Relaxed structures from a DFT study of these cases:
- an O vacancy with added F near the interface of amorphous Al2O3 on amorphous SiO2
- an O vacancy near the interface of amorphous Al2O3 on amorphous SiO2

They can include metastable forms and reference structures, such as a clean host or a free molecule. Learned potentials proposed many of the starting structures, and made any amorphous part.

A periodic cell (Al52FO147Si35, net moment 1 μB), relaxed in r2SCAN:
235
Lattice="11 0 0 0 11 0 0 0 24.3453" pbc="T T T"
Al 2.394 8.424 0.042
Al 5.362 1.002 0.14
Al 2.507 2.913 0.142
O 2.884 6.345 0.198
Si 7.134 7.423 0.246
O 1.051 1.958 0.363
Si 8.905 5.16 0.415
O 4.199 8.707 0.352
O 4.082 2.164 0.51
Al 6.002 4.82 0.589
O 2.394 10.303 0.593
Al 0.886 0.22 0.754
Al 10.522 2.814 0.845
O 7.656 4.353 1.141
O 9.448 1.538 1.175
O 6.077 6.548 1.177
Al 9.857 7.766 1.233
O 8.1 8.319 1.242
Al 3.848 10.013 1.613
O 5.148 0.197 1.746
O 9.546 6.044 1.653
O 1.877 8.009 1.694
O 2.643 3.704 1.768
Al 2.391 6.326 1.931
O 5.441 4.112 2.081
Al 4.176 2.951 2.186
O 10.922 3.548 2.401
O 0.624 10.872 2.503
Al 8.514 1.276 2.568
O 10.527 8.536 2.6
Al 7.42 9.103 2.829
O 7.503 10.845 2.788
O 1.194 5.545 2.944
Al 5.445 6.79 2.915
O 5.806 8.48 2.934
Al 1.266 9.2 2.875
Al 7.139 4.116 3.004
Al 10.323 5.151 2.998
O 7.091 2.28 3.104
Al 1.523 3.693 3.195
O 3.7 6.444 3.175
O 3.069 9.89 3.177
Al 5.937 0.867 3.277
O 4.421 1.994 3.64
O 8.765 4.386 3.701
Al 0.324 0.88 3.922
O 1.657 2.008 3.901
O 6.376 5.62 3.926
O 9.607 1.371 3.966
O 8.397 8.392 4.083
O 10.176 6.272 4.334
Al 10.209 8.002 4.333
O 2.777 4.08 4.43
O 0.987 8.56 4.513
Al 3.865 10.3 4.685
O 5.553 10.836 4.698
Al 3.049 5.766 4.768
Al 3.159 2.348 4.996
Al 9.408 2.383 5.411
O 10.87 3.338 5.418
Al 9.15 5.192 5.362
O 0.247 10.903 5.454
O 2.994 0.544 5.606
O 3.571 8.808 5.592
O 4.413 5.73 5.83
Al 6.235 5.947 5.756
Al 7.897 8.222 5.794
O 8.019 6.393 6.027
Al 1.892 8.343 5.964
O 8.384 3.66 6.083
O 1.996 6.594 6.093
O 6.12 7.746 6.091
O 7.968 10.041 6.122
O 9.848 8.355 6.183
Al 6.489 0.025 6.265
Al 9.69 10.431 6.446
Al 1.593 0.159 6.591
O 6.573 1.675 6.601
O 9.503 1.241 6.736
O 3.528 2.979 6.689
O 10.329 5.491 6.741
Al 4.753 8.511 6.86
Al 10.983 3.922 7.044
O 6.103 4.607 7.027
Al 7.11 3.175 7.167
Al 4.341 4.564 7.276
O 1.671 9.52 7.344
O 5.583 9.985 7.303
Al 9.833 6.927 7.612
O 1.265 1.465 7.707
O 1.546 4.239 7.712
Al 1.843 5.957 7.79
O 10.082 10.486 8.198
Al 10.504 1.307 8.338
Al 2.534 2.81 8.261
O 3.522 5.875 8.346
O 10.126 3.102 8.391
O 3.937 8.64 8.429
O 0.501 6.994 8.457
O 8.773 8.113 8.519
O 8.742 5.685 8.759
O 7.344 3.31 8.976
O 4.239 3.635 8.984
Al 2.451 9.349 8.993
Al 5.605 9.623 9.079
Al 8.889 9.707 9.236
Al 8.979 4.037 9.361
Al 7.746 6.983 9.386
O 7.266 10.343 9.382
O 5.103 0.465 9.551
O 6.205 7.856 9.559
Al 5.807 3.661 9.85
O 2.441 10.847 9.911
O 1.941 2.715 9.955
Al 3.7 5.353 10.138
O 10.851 1.012 10.178
O 1.759 5.468 10.241
Al 0.679 6.881 10.23
Al 6.675 0.73 10.443
O 5.576 5.303 10.428
O 1.884 8.258 10.384
Al 1.588 1.21 10.806
O 9.501 9.87 10.84
O 8.314 1.264 10.859
O 9.78 4.138 10.908
Al 4.104 10.873 10.886
O 7.781 6.748 11.132
O 4.002 6.949 11.149
Si 9.645 0.418 11.19
O 5.922 2.469 11.151
Al 5.871 7 11.19
O 10.322 7.255 11.17
Al 1.522 3.927 11.291
O 3.327 4.162 11.704
Si 2.85 7.92 11.688
O 5.78 10.924 11.855
O 3.095 0.858 12.013
Si 9.06 7.07 12.136
O 0.961 2.309 12.203
O 7.604 4.017 12.305
F 3.402 9.277 12.321
Si 9.196 4.288 12.413
Si 6.437 3.001 12.636
O 10.145 0.618 12.715
O 0.872 4.85 12.652
O 1.926 7.269 12.796
O 6 7.818 12.754
O 9.296 5.761 13.049
O 8.589 8.238 13.142
Si 10.786 1.983 13.318
Si 3.707 3.999 13.297
Si 6.088 0.238 13.427
O 9.745 3.183 13.425
O 5.313 3.893 13.389
O 6.84 1.684 13.491
Si 3.243 1.036 13.646
Si 1.591 5.882 13.617
Si 7.09 8.427 13.772
O 3.133 2.62 13.948
O 6.925 10.036 14.05
O 4.65 0.425 14.137
O 3.034 5.244 14.096
O 2.127 0.168 14.417
O 0.642 6.351 14.806
O 0.166 1.716 14.856
O 7.013 7.752 15.242
Si 1.085 0.612 15.582
O 0.268 10.361 16.148
Si 10.955 6.51 16.238
O 10.332 7.992 16.442
O 9.771 5.43 16.477
O 1.876 1.302 16.787
Si 6.84 7.856 16.841
O 5.374 7.286 17.229
O 1.117 6.282 17.325
Si 10.677 9.344 17.257
O 7.058 9.433 17.296
O 8.127 1.204 17.601
O 7.78 6.754 17.566
O 1.708 3.732 17.666
Si 8.81 5.536 17.787
O 3.167 8.296 17.904
O 8.153 4.036 17.986
O 9.423 9.994 18.017
Si 1.881 2.202 18.109
Si 7.941 10.602 18.064
Si 1.847 5.22 18.275
O 3.405 5.674 18.294
Si 4.198 7.102 18.289
O 0.689 8.998 18.455
Si 7.988 2.53 18.599
O 3.304 1.995 18.857
O 9.725 6.079 19.02
Si 2.19 8.983 18.985
O 0.749 1.678 19.173
O 6.505 2.289 19.245
O 2.649 10.492 19.226
O 7.279 10.769 19.548
O 1.088 5.192 19.717
O 9.047 2.426 19.848
O 4.709 7.277 19.836
Si 3.331 0.766 19.917
Si 6.332 0.949 20.163
O 4.831 0.397 20.251
Si 10.657 5.721 20.3
O 2.325 8.109 20.344
Si 0.789 1.38 20.786
O 9.696 4.694 21.092
Si 3.661 7.527 21.059
O 2.368 1.184 21.177
Si 9.588 3.118 21.227
O 10.926 0.116 21.278
O 0.009 6.804 21.41
O 0.102 2.624 21.545
O 6.647 1.339 21.668
O 3.378 6.199 21.919
O 4.304 8.639 22.041
O 9.933 8.954 22.126
O 8.613 2.784 22.465
Si 10.099 10.495 22.544
Si 0.031 7.861 22.618
O 8.651 0.17 22.762
Si 7.727 1.485 22.843
O 1.539 8.362 22.914
O 2.499 4.07 23.246
Si 3.435 5.369 23.303
Si 5.059 9.154 23.341
O 5.134 10.727 23.371
O 6.472 8.367 23.5
O 4.967 4.915 23.602
O 8.016 6.24 23.879
O 10.851 10.514 23.956
O 10.518 7.36 24.068
O 6.89 1.731 24.199
O 10.017 4.184 24.222

A periodic cell (Al52FO147Si35, charge +1), relaxed in r2SCAN:
235
Lattice="11 0 0 0 11 0 0 0 24.3453" pbc="T T T"
Al 2.398 8.399 0.034
Al 5.378 1.015 0.116
Al 2.503 2.913 0.122
O 2.881 6.351 0.208
Si 7.114 7.432 0.228
O 1.045 1.959 0.325
O 4.195 8.735 0.331
Si 8.886 5.171 0.417
O 4.099 2.185 0.48
Al 5.979 4.837 0.581
O 2.358 10.296 0.569
Al 0.847 0.216 0.679
Al 10.512 2.811 0.795
O 9.459 1.514 1.127
O 7.633 4.359 1.137
O 6.061 6.562 1.174
Al 9.832 7.758 1.231
O 8.078 8.324 1.232
Al 3.81 10.038 1.581
O 5.122 0.208 1.725
O 9.508 6.043 1.675
O 1.875 8.005 1.694
O 2.629 3.68 1.766
Al 2.376 6.322 1.935
O 5.421 4.131 2.082
Al 4.173 2.948 2.161
O 10.91 3.533 2.371
O 0.602 10.869 2.443
Al 8.486 1.269 2.494
O 10.501 8.549 2.584
Al 7.396 9.102 2.807
Al 1.244 9.206 2.84
O 7.477 10.844 2.759
Al 5.432 6.785 2.909
Al 7.118 4.115 2.989
Al 10.317 5.13 2.987
O 1.184 5.527 2.951
O 5.79 8.473 2.97
O 7.074 2.276 3.08
Al 5.919 0.861 3.246
Al 1.505 3.675 3.185
O 3.688 6.427 3.184
O 3.054 9.898 3.165
O 4.406 1.992 3.623
O 8.756 4.331 3.716
Al 0.293 0.874 3.849
O 9.588 1.386 3.889
O 1.632 1.989 3.905
O 6.371 5.627 3.936
O 8.373 8.41 4.073
O 10.137 6.279 4.302
Al 10.181 8.009 4.305
O 2.759 4.051 4.439
O 0.974 8.54 4.476
Al 3.858 10.283 4.671
O 5.534 10.861 4.691
Al 3.05 5.732 4.763
Al 3.151 2.323 4.963
Al 9.363 2.478 5.263
O 10.841 3.425 5.336
Al 9.127 5.228 5.344
O 0.204 10.876 5.374
O 2.976 0.522 5.611
O 3.558 8.793 5.605
Al 6.219 5.962 5.764
Al 7.862 8.245 5.778
O 4.395 5.721 5.854
Al 1.873 8.298 5.911
O 8.006 6.426 6.02
O 8.381 3.703 6.096
O 1.97 6.557 6.081
O 7.92 10.064 6.095
O 6.094 7.752 6.176
O 9.818 8.377 6.157
Al 6.461 0.072 6.252
Al 9.642 10.472 6.329
Al 1.533 0.099 6.525
O 9.448 1.297 6.588
O 6.522 1.708 6.668
O 3.541 2.974 6.695
O 10.323 5.541 6.729
Al 4.715 8.544 6.899
Al 10.93 3.953 6.978
O 6.12 4.641 7.034
Al 7.117 3.207 7.184
Al 4.365 4.579 7.322
O 1.642 9.457 7.298
O 5.535 10.037 7.284
O 1.157 1.479 7.55
Al 9.791 6.969 7.586
O 1.48 4.205 7.748
Al 1.783 5.94 7.772
Al 2.423 2.719 8.062
O 10.066 10.543 8.074
Al 10.401 1.357 8.168
O 10.09 3.145 8.332
O 3.448 5.897 8.367
O 0.471 7.001 8.473
O 8.745 8.163 8.498
O 3.97 8.748 8.547
O 8.73 5.761 8.768
O 7.394 3.358 8.993
O 4.402 3.773 9.025
Al 2.355 9.276 8.971
Al 5.666 9.646 9.037
Al 8.892 9.776 9.128
O 7.294 10.462 9.225
Al 9.004 4.109 9.342
Al 7.744 7.061 9.43
O 5.076 0.244 9.701
O 6.215 7.977 9.669
O 2.509 2.222 9.769
O 2.228 10.797 9.787
Al 5.929 3.723 9.927
O 10.753 1.142 10.013
Al 3.774 5.332 10.123
Al 0.626 6.884 10.249
Al 3.615 0.836 10.284
O 1.664 5.426 10.287
O 1.874 8.2 10.399
Al 6.723 0.647 10.502
O 5.657 5.349 10.515
O 9.51 9.947 10.73
Al 1.347 1.225 10.763
O 8.312 1.365 10.833
O 9.782 4.253 10.903
Si 9.619 0.492 11.089
O 5.83 2.365 11.136
O 4.014 6.924 11.121
O 7.799 6.818 11.163
Al 5.895 7.021 11.293
O 10.344 7.287 11.282
Al 1.471 4.201 11.549
O 3.286 4.183 11.733
Si 2.909 7.944 11.679
O 2.871 0.875 11.903
O 6.347 10.648 11.863
O 0.88 2.55 11.987
F 3.608 9.32 11.966
O 7.539 3.933 12.158
Si 9.048 7.108 12.21
Si 9.098 4.311 12.373
O 10.348 0.675 12.53
Si 6.424 2.889 12.632
O 0.878 5.045 12.908
O 2.12 7.383 12.933
O 6.007 7.734 12.894
O 9.176 5.747 13.08
Si 10.805 2.084 13.212
O 8.578 8.273 13.213
Si 3.727 3.966 13.326
Si 6.209 0.113 13.373
O 9.673 3.181 13.351
O 5.324 3.806 13.381
Si 3.221 0.973 13.514
O 6.889 1.619 13.5
O 4.667 0.384 13.799
Si 1.749 6.034 13.806
O 3.104 2.563 13.865
Si 7.087 8.383 13.914
O 3.147 5.232 14.159
O 6.839 9.962 14.292
O 2.15 0.109 14.353
O 0.296 1.8 14.697
O 0.888 6.534 15.033
O 7.108 7.654 15.355
Si 1.114 0.642 15.494
O 0.159 10.502 16.086
Si 0.058 6.59 16.406
O 9.861 5.504 16.513
O 10.427 8.068 16.568
O 1.946 1.326 16.672
Si 6.905 7.783 16.953
O 5.45 7.149 17.295
Si 10.719 9.485 17.283
O 7.095 9.365 17.407
O 8.136 1.171 17.618
O 1.12 6.279 17.564
O 1.613 3.675 17.707
O 7.875 6.727 17.701
Si 8.899 5.493 17.834
O 3.158 8.075 17.811
O 8.244 3.988 17.928
Si 1.851 2.126 18.062
O 9.454 10.021 18.107
Si 7.947 10.585 18.136
O 3.448 5.508 18.333
Si 4.224 6.949 18.297
Si 1.867 5.122 18.388
O 0.857 9.284 18.393
Si 8.03 2.515 18.593
O 3.243 1.97 18.875
Si 2.344 8.972 18.867
O 0.71 1.422 19.008
O 3.132 10.362 18.97
O 9.798 5.915 19.117
O 6.537 2.339 19.229
O 7.25 10.811 19.6
Si 3.385 0.676 19.848
O 4.685 7.22 19.843
O 9.069 2.41 19.861
O 1.168 5.056 19.855
Si 6.365 1.047 20.21
O 2.342 8.18 20.29
O 4.851 0.594 20.424
Si 10.723 5.585 20.407
Si 0.723 1.165 20.632
O 2.256 0.779 21.024
Si 3.639 7.551 21.045
O 10.662 0.085 21.175
Si 9.718 2.988 21.244
O 9.772 4.577 21.242
O 0.274 2.535 21.349
O 0.072 6.712 21.471
O 6.773 1.507 21.677
O 3.336 6.24 21.93
O 4.303 8.666 22.009
O 9.926 8.847 22.113
Si 9.99 10.402 22.498
O 8.947 2.48 22.57
Si 0.054 7.808 22.634
O 8.487 10.922 22.813
Si 7.802 1.382 22.895
O 1.549 8.352 22.906
O 2.486 4.085 23.243
Si 3.418 5.386 23.293
Si 5.055 9.175 23.311
O 5.157 10.747 23.342
O 6.454 8.365 23.479
O 4.954 4.935 23.589
O 8.006 6.25 23.877
O 10.832 10.534 23.853
O 10.552 7.338 24.102
O 6.941 1.697 24.231
O 10.002 4.21 24.224

A periodic cell (Al52FO147Si35, net moment 1 μB), relaxed in r2SCAN:
235
Lattice="11 0 0 0 11 0 0 0 24.3453" pbc="T T T"
Al 5.466 1.039 0.092
Al 2.522 2.84 0.073
O 0.975 2.012 0.229
O 4.009 8.935 0.238
O 3.062 6.116 0.309
Si 7.098 7.457 0.251
O 4.143 2.153 0.428
Si 8.868 5.219 0.41
Al 5.973 4.83 0.58
O 2.226 10.594 0.631
Al 10.542 2.903 0.814
Al 0.533 0.384 0.862
O 7.639 4.384 1.129
O 9.708 1.422 1.24
O 6.053 6.556 1.169
Al 9.886 7.784 1.178
O 8.125 8.348 1.198
Al 3.749 10.229 1.544
O 1.87 8.143 1.568
O 5.18 0.251 1.714
O 9.517 6.086 1.651
O 2.609 3.497 1.752
Al 2.412 6.469 1.867
Al 4.189 2.882 2.137
O 5.428 4.072 2.051
O 10.915 3.592 2.392
Al 8.584 1.269 2.573
O 10.568 8.516 2.564
O 0.555 10.917 2.611
O 1.225 5.593 2.84
Al 7.473 9.115 2.791
O 7.549 10.858 2.764
Al 5.436 6.839 2.9
O 5.872 8.5 2.882
Al 1.261 9.259 2.86
Al 7.137 4.126 2.977
Al 10.322 5.195 2.976
O 7.141 2.279 3.057
O 3.046 10 3.127
Al 1.552 3.747 3.15
O 3.68 6.577 3.169
Al 5.978 0.865 3.274
O 4.423 1.979 3.638
O 8.756 4.43 3.679
O 6.334 5.601 3.874
Al 0.321 0.917 4.038
O 9.598 1.388 4.023
O 1.597 2.108 4.019
O 8.478 8.441 4.049
O 10.23 6.269 4.349
Al 10.256 8.002 4.315
O 2.829 4.165 4.375
O 0.989 8.632 4.511
Al 3.846 10.373 4.646
Al 3.037 5.863 4.729
O 5.558 10.817 4.687
Al 3.158 2.422 4.998
Al 9.2 5.141 5.373
Al 9.321 2.389 5.461
O 10.705 3.452 5.485
O 3.554 8.836 5.459
O 3.01 0.604 5.625
O 0.265 10.918 5.56
Al 6.27 5.934 5.673
Al 7.936 8.204 5.725
O 4.392 5.964 5.845
O 6.18 7.773 5.798
O 8.036 6.373 5.996
O 1.941 6.655 6.046
Al 1.912 8.415 5.971
O 8.246 3.641 6.061
O 9.851 8.369 6.197
O 7.923 9.998 6.196
Al 6.394 10.917 6.314
Al 9.659 10.43 6.482
O 6.482 1.577 6.633
Al 4.729 8.228 6.626
Al 1.636 0.233 6.661
O 3.468 3.092 6.675
O 9.447 1.238 6.766
O 10.311 5.541 6.785
O 6 4.589 6.912
Al 6.968 3.128 7.144
Al 10.898 3.958 7.141
Al 4.27 4.69 7.267
O 5.437 9.766 7.312
O 1.882 9.588 7.418
Al 9.82 6.977 7.629
O 1.187 1.588 7.673
O 1.48 4.334 7.722
Al 1.776 6.051 7.748
O 10.037 10.489 8.233
Al 2.458 2.921 8.263
O 3.461 6.026 8.316
Al 10.448 1.331 8.358
O 10.032 3.113 8.467
O 0.478 7.086 8.468
O 8.724 8.118 8.571
O 8.722 5.625 8.758
O 7.176 3.266 8.936
O 4.045 3.784 8.974
Al 5.791 9.311 9.001
Al 2.61 9.565 9.109
Al 8.813 9.742 9.256
Al 8.787 3.972 9.421
Al 7.79 6.896 9.428
O 7.136 10.396 9.359
O 6.208 7.675 9.54
O 5.158 1.432 9.612
O 2.433 0.207 9.701
O 4.282 9.67 9.785
O 1.821 2.853 9.946
Al 5.579 3.376 9.883
Al 3.686 5.385 10.085
O 10.863 0.987 10.175
Al 0.725 7.005 10.235
O 1.773 5.563 10.267
Al 6.713 0.946 10.406
O 5.518 5.167 10.432
O 1.962 8.385 10.374
Al 4.136 0.312 10.574
O 8.389 1.338 10.649
Al 1.533 1.338 10.786
O 9.386 9.916 10.869
O 9.352 4.099 11.05
O 4.026 6.954 11.097
O 10.317 7.333 11.13
Si 9.632 0.464 11.169
O 7.797 6.681 11.163
Al 5.877 6.79 11.231
Al 1.531 4.014 11.31
O 6.196 2.677 11.384
O 5.736 0.06 11.685
Si 2.93 7.965 11.685
O 3.305 4.13 11.76
O 3.042 0.904 11.912
Si 9.085 7.109 12.135
O 0.904 2.366 12.197
F 3.53 9.266 12.328
Si 9.089 4.361 12.618
O 0.825 4.927 12.621
O 10.037 0.72 12.705
O 1.958 7.296 12.746
O 5.982 7.648 12.767
Si 6.442 3.071 12.931
O 7.539 4.205 13.027
O 9.399 5.865 13.094
O 8.545 8.279 13.1
Si 6.009 0.239 13.308
Si 10.761 2.034 13.34
Si 3.603 3.95 13.37
O 9.812 3.283 13.549
Si 3.154 1.002 13.558
O 6.821 1.625 13.59
O 5.176 3.801 13.617
Si 1.564 5.938 13.594
Si 7.04 8.376 13.74
O 6.773 9.976 13.895
O 4.572 0.415 14.011
O 2.972 2.562 13.953
O 2.942 5.223 14.135
O 2.05 0.08 14.292
O 0.636 6.464 14.776
O 0.164 1.674 14.854
O 7.019 7.772 15.244
Si 1.081 0.535 15.52
O 0.234 10.315 16.114
Si 10.994 6.474 16.237
O 9.797 5.4 16.434
O 10.385 7.938 16.554
O 1.955 1.175 16.704
Si 6.858 7.811 16.848
O 5.409 7.194 17.24
O 1.17 6.118 17.268
Si 10.711 9.333 17.287
O 7.074 9.381 17.337
O 7.825 6.714 17.548
O 8.155 1.149 17.578
O 1.663 3.561 17.702
Si 8.849 5.489 17.752
O 3.121 8.061 17.84
O 8.203 3.986 17.936
Si 1.903 2.018 18.067
O 9.448 9.951 18.058
Si 7.965 10.559 18.081
Si 1.879 5.068 18.247
O 3.454 5.483 18.253
Si 4.211 6.935 18.266
O 0.774 9.092 18.466
Si 8.039 2.488 18.558
O 3.319 1.881 18.846
Si 2.282 8.89 18.93
O 9.763 5.991 19.006
O 0.794 1.346 19.084
O 2.988 10.315 19.089
O 6.558 2.283 19.213
O 7.32 10.766 19.569
O 1.136 5.123 19.696
O 9.109 2.371 19.801
O 4.691 7.158 19.817
Si 3.423 0.635 19.878
Si 6.408 0.977 20.177
Si 10.703 5.631 20.28
O 2.345 8.066 20.324
O 4.914 0.455 20.358
Si 0.831 1.202 20.721
O 2.382 0.894 21.115
O 9.758 4.6 21.096
Si 3.682 7.498 21.055
Si 9.742 3.012 21.163
O 0.303 2.6 21.312
O 10.861 0.105 21.391
O 0.06 6.723 21.386
O 6.799 1.441 21.648
O 4.34 8.692 21.939
O 3.404 6.228 21.99
O 9.926 8.852 22.104
O 8.958 2.524 22.489
Si 0.052 7.781 22.581
Si 10.057 10.369 22.601
Si 7.85 1.404 22.848
O 8.58 10.968 22.844
O 1.527 8.398 22.85
O 2.584 3.999 23.178
Si 3.516 5.302 23.316
Si 5.006 9.229 23.281
O 5.203 10.796 23.293
O 5.076 4.848 23.5
O 6.372 8.396 23.553
O 7.996 6.296 23.866
O 10.574 7.283 24.044
O 10.797 10.333 24.044
O 7.04 1.712 24.212
O 9.955 4.224 24.204
Al 2.181 8.901 24.327

A periodic cell (Al52FO147Si35, net moment 1 μB), relaxed in r2SCAN:
235
Lattice="11 0 0 0 11 0 0 0 24.3453" pbc="T T T"
Al 2.393 8.418 0.036
Al 5.358 0.998 0.137
Al 2.506 2.912 0.137
O 2.884 6.343 0.191
Si 7.134 7.415 0.245
O 1.051 1.954 0.363
Si 8.905 5.152 0.412
O 4.2 8.7 0.351
O 4.076 2.156 0.506
Al 6.005 4.813 0.585
O 2.398 10.299 0.586
Al 0.893 0.216 0.755
Al 10.522 2.808 0.845
O 7.658 4.347 1.141
O 9.443 1.536 1.174
O 6.076 6.541 1.175
Al 9.857 7.761 1.231
O 8.1 8.312 1.24
O 9.548 6.038 1.65
Al 3.85 10.006 1.608
O 5.149 0.191 1.742
O 1.877 8.005 1.687
O 2.644 3.705 1.761
Al 2.392 6.321 1.927
O 5.442 4.103 2.075
Al 4.175 2.946 2.18
O 10.921 3.541 2.401
O 0.627 10.864 2.501
Al 8.515 1.269 2.569
O 10.53 8.526 2.599
Al 7.423 9.094 2.829
O 7.505 10.836 2.787
O 1.191 5.54 2.935
Al 5.444 6.783 2.914
O 5.807 8.473 2.932
Al 1.267 9.19 2.874
Al 7.139 4.109 3.001
Al 10.322 5.145 2.995
O 7.092 2.272 3.102
Al 1.524 3.691 3.189
O 3.697 6.441 3.177
O 3.07 9.882 3.171
Al 5.937 0.862 3.269
O 4.421 1.989 3.633
O 8.765 4.382 3.7
Al 0.327 0.875 3.918
O 1.661 2.003 3.891
O 6.372 5.609 3.923
O 9.61 1.364 3.965
O 8.402 8.369 4.075
O 10.185 6.259 4.338
Al 10.214 7.988 4.332
O 2.775 4.077 4.424
O 0.994 8.546 4.511
Al 3.865 10.297 4.676
O 5.554 10.828 4.688
Al 3.047 5.762 4.774
Al 3.16 2.345 4.988
Al 9.414 2.369 5.415
O 10.878 3.319 5.423
Al 9.153 5.183 5.364
O 0.254 10.892 5.446
O 2.998 0.54 5.599
O 3.572 8.809 5.592
O 4.413 5.72 5.832
Al 6.234 5.936 5.752
Al 7.904 8.206 5.787
O 8.017 6.379 6.023
Al 1.893 8.334 5.967
O 8.392 3.648 6.083
O 2.001 6.588 6.109
O 6.12 7.737 6.074
O 7.986 10.031 6.09
Al 6.513 0.019 6.237
O 9.854 8.343 6.182
Al 9.701 10.408 6.44
Al 1.598 0.153 6.58
O 6.586 1.666 6.582
O 9.51 1.22 6.734
O 3.527 2.971 6.679
O 10.332 5.479 6.745
Al 4.77 8.527 6.845
Al 10.989 3.91 7.046
O 6.103 4.596 7.027
Al 7.112 3.166 7.158
Al 4.338 4.557 7.278
O 1.667 9.517 7.342
O 5.65 9.97 7.293
Al 9.847 6.909 7.632
O 1.268 1.45 7.703
O 1.552 4.227 7.714
Al 1.843 5.947 7.814
O 10.08 10.465 8.198
Al 10.506 1.288 8.328
Al 2.539 2.797 8.256
O 10.132 3.082 8.389
O 3.527 5.871 8.359
O 3.961 8.713 8.408
O 0.505 6.985 8.475
O 8.77 8.089 8.518
O 8.736 5.659 8.759
O 7.346 3.285 8.967
O 4.239 3.607 8.968
Al 2.45 9.361 8.989
Al 5.635 9.591 9.062
Al 8.908 9.672 9.248
Al 8.983 4.014 9.359
Al 7.739 6.955 9.384
O 7.281 10.294 9.431
O 5.149 0.427 9.523
O 6.2 7.825 9.531
Al 5.806 3.665 9.827
O 2.502 10.879 9.901
O 1.948 2.687 9.954
O 10.861 0.982 10.17
O 1.748 5.443 10.23
Al 3.684 5.355 10.161
Al 0.717 6.898 10.264
Al 6.71 0.73 10.43
O 5.572 5.296 10.41
O 1.924 8.264 10.352
F 4.473 9.325 10.733
Al 1.571 1.189 10.803
O 8.339 1.263 10.844
O 9.519 9.853 10.849
Al 4.129 0.045 10.882
O 9.795 4.11 10.901
O 5.923 2.485 11.139
O 7.765 6.74 11.132
O 10.303 7.245 11.135
Si 9.656 0.401 11.191
O 3.979 6.885 11.202
Al 5.844 6.994 11.184
Al 1.506 3.909 11.277
O 3.311 4.127 11.694
Si 2.887 7.982 11.739
O 5.786 0.041 11.868
O 3.06 0.781 12.079
Si 9.057 7.063 12.12
O 0.96 2.284 12.197
O 7.612 4.032 12.28
Si 9.209 4.281 12.403
Si 6.435 3.034 12.623
O 10.145 0.603 12.717
O 0.847 4.798 12.656
O 1.828 7.222 12.692
O 5.998 7.86 12.729
O 9.308 5.756 13.034
O 8.594 8.231 13.131
Si 10.784 1.973 13.314
Si 3.697 4.003 13.285
Si 6.112 0.287 13.44
O 9.733 3.165 13.418
O 5.307 3.931 13.366
O 6.841 1.743 13.518
Si 1.558 5.871 13.585
Si 3.256 1.021 13.703
Si 7.095 8.454 13.747
O 3.154 2.614 13.952
O 6.966 10.071 14.011
O 3.011 5.252 14.068
O 4.676 0.422 14.17
O 2.155 0.158 14.492
O 0.175 1.71 14.849
O 0.628 6.352 14.787
O 6.997 7.787 15.221
Si 1.073 0.615 15.612
Si 10.947 6.514 16.221
O 0.244 10.366 16.163
O 10.319 7.994 16.436
O 9.769 5.428 16.469
O 1.835 1.316 16.826
Si 6.835 7.872 16.821
O 5.368 7.311 17.218
O 1.116 6.299 17.303
Si 10.665 9.337 17.266
O 7.059 9.446 17.285
O 7.771 6.757 17.533
O 8.132 1.207 17.608
O 1.718 3.756 17.669
Si 8.801 5.542 17.772
O 3.18 8.347 17.918
O 8.147 4.041 17.984
O 9.417 9.985 18.037
Si 1.869 2.231 18.135
Si 7.939 10.605 18.067
Si 1.846 5.249 18.266
O 3.4 5.712 18.287
Si 4.199 7.135 18.287
O 0.685 8.985 18.454
Si 7.983 2.536 18.602
O 3.297 2.006 18.868
O 9.71 6.095 19.006
Si 2.18 8.999 19.001
O 0.74 1.735 19.212
O 6.499 2.289 19.244
O 2.596 10.515 19.275
O 7.266 10.769 19.546
O 1.081 5.223 19.704
O 4.717 7.291 19.834
Si 3.316 0.785 19.937
O 9.037 2.436 19.855
O 4.818 0.395 20.244
Si 6.32 0.948 20.16
Si 10.647 5.744 20.285
O 2.325 8.104 20.345
Si 0.787 1.406 20.818
O 9.7 4.709 21.08
Si 3.665 7.525 21.056
O 2.373 1.234 21.202
Si 9.565 3.138 21.234
O 10.961 0.111 21.289
O 10.989 6.833 21.392
O 0.062 2.618 21.595
O 6.631 1.33 21.668
O 3.384 6.194 21.912
O 4.299 8.636 22.044
O 9.917 8.972 22.135
O 8.552 2.841 22.452
Si 10.107 10.512 22.548
Si 0.016 7.874 22.614
O 8.677 0.228 22.746
Si 7.713 1.512 22.836
O 1.527 8.365 22.913
O 2.498 4.068 23.24
Si 3.436 5.365 23.298
Si 5.061 9.148 23.342
O 5.137 10.72 23.37
O 6.472 8.359 23.497
O 4.968 4.909 23.599
O 8.013 6.231 23.876
O 10.846 10.512 23.967
O 10.507 7.357 24.059
O 6.88 1.738 24.197
O 10.018 4.176 24.219
